First-principles data

According to HSE06, a (001)-oriented surface of BaPdZn$_{2}$ [Cmcm, No. 63] (3.8 Å thick film) has a density of states within about 0.2 eV of the Fermi level of 0.202 states/eV per atom. At the HISS level, a (010)-oriented surface of CoPt$_{2}$Ni$_{3}$ [Cm, No. 8] (6.6 Å thick film) shows a density of states within about 0.2 eV of the Fermi level of 0.204 states/eV per atom and a largest spin moment on one atom of 2.552 μB. At the rev-vdW-DF2 level, a (0001) film of TiZn3 (about 8 Å thick, with Pt for the outermost Zn) shows a density of states within about 0.2 eV of the Fermi level of 0.654 states/eV per atom. At the PBEsol level, a (110)-oriented surface of Zn$_{3}$Al [P4/mmm, No. 123] (9.8 Å thick film) shows a density of states within about 0.2 eV of the Fermi level of 0.408 states/eV per atom. According to HISS, a (110)-oriented surface of Ta$_{5}$Mo [P4/mmm, No. 123] (9.2 Å thick film) has a density of states within about 0.2 eV of the Fermi level of 0.805 states/eV per atom. According to r2SCAN, a (100)-oriented surface of Fe$_{2}$PdAl$_{2}$B$_{2}$ [Cmmm, No. 65] (5.8 Å thick film) has a density of states within about 0.2 eV of the Fermi level of 0.440 states/eV per atom, a spin polarisation near the Fermi level of -28.81 % and a largest spin moment on one atom of 2.192 μB. At the r2SCAN level, a (0001)-oriented surface of Sc$_{4}$Co$_{2}$Cu [R-3m, No. 166] (14.1 Å thick film) shows a density of states within about 0.2 eV of the Fermi level of 0.740 states/eV per atom. At the PBEsol level, a (11-20)-oriented surface of ScPt$_{4}$Al$_{3}$ [R-3m, No. 166] (8.6 Å thick film) shows a density of states within about 0.2 eV of the Fermi level of 0.417 states/eV per atom. According to r2SCAN+rVV10, a (100)-oriented surface of CoPt$_{4}$Ni$_{4}$ [I4/mmm, No. 139] (15.8 Å thick film) has a density of states within about 0.2 eV of the Fermi level of 0.933 states/eV per atom, a spin polarisation near the Fermi level of -61.67 % and a largest spin moment on one atom of 2.228 μB. According to vdW-DF2, PdAg$_{5}$ [Cmmm, No. 65] has a density of states within about 0.2 eV of the Fermi level of 0.258 states/eV per atom. At the PBEsol level, a (110)-oriented surface of L21 TiPd$_{2}$In (9.0 Å thick film) shows a density of states within about 0.2 eV of the Fermi level of 0.952 states/eV per atom. According to HISS, a (010)-oriented surface of V$_{3}$Cu [Cmmm, No. 65] (9.7 Å thick film) has a density of states within about 0.2 eV of the Fermi level of 0.665 states/eV per atom.